When a neutral Zn vacancy in LaTh3Zn2 [Fmm2] (24-atom cell, from the pure elements) is calculated with GGA-PBEsol, the defect formation energy is 1.26 eV. We ran GGA-PBE on the (11-20) face of CdSiNSb [P3m1, #156] (7.8 Å film) and found that its ionization potential is 4.81 eV. We ran r²SCAN on a (11-20) film of LiSn2As2 (about 8 Å thick) and found that its density of states within about 0.2 eV of the Fermi level is 0.251 states/eV per atom. We ran vdW-DF-C09 on the (0001) face of hcp Ag (4.7 Å film) and found that its work function is 4.72 eV. Experimentally, Ag (Fm-3m) has a work function of 4.64 eV. We ran GGA-PBEsol on vacancy-ordered double perovskite Rb2SnCl6 [Fm-3m, #225] and found that its energy of formation is -1.57 eV per atom. Experimentally, Rb2SnCl6 (Fm-3m) has a formation enthalpy of -1529 kJ/mol (single crystal, 298 K). We ran GGA-PBEsol on InGaNSb [R3m] and found that its density of states within about 0.4 eV of the Fermi level is 0.236 states/eV per atom. When the (110) surface of MgO [Fm-3m] (16.4 Å film) is calculated with PBE+D3(BJ) (remark: doubtful: it includes the strain energy of another functional's geometry), the surface energy is 2.85 J/m². In experiments on MgO (Fm-3m), the mean surface energy is 1.2 J/m² (approximate). When MnP-type CrP [Pnma] is calculated with GGA-PBE (remark: doubtful: it includes the strain energy of another functional's geometry), the energy of formation is -0.54 eV per atom. Measurements on it find a formation enthalpy of -106.7 kJ/mol (298 K, relative to red phosphorus). When the (001) surface of ZrNi4As2 [P42/mnm] (5.6 Å film) is calculated with GGA-PBEsol, the work function is 4.54 eV. When Mo_{Ti}^0 in titanium molybdenum nitride TiMoN2 [Pmm2, #25] (32-atom cell, from the pure elements) is calculated with GGA-PBEsol, the defect formation energy is 2.33 eV. When S_{N} (next to 1 Cr and 5 Ti) in titanium chromium nitride Ti3CrN4 [P4/mmm, #123] (1 in 16) is calculated with r²SCAN, the lattice constant a is 3.033 Å, the lattice constant c is 8.502 Å, the mean distance from the doped site to its 6 nearest neighbours is 2.319 Å and the change in volume per atom is 3.956 %. When the (010) face of lutetium selenide Lu2Se3 [Immm, #71] (11.0 Å film) is calculated with PBE0@PBE, the ionization potential is 6.53 eV.